DFT results

## Pb2SnSTe2 (P-3m1, no. 164), (11-20) face, 4.4 Å film
DFT-LDA results
remark: doubtful: it includes the strain energy of another functional's geometry
surface energy γ: 0.33 J m⁻²

## RbI3 (rubidium triiodide) (Pnma, no. 62)
GGA-PBEsol results
calculated E_gap: 1.76 eV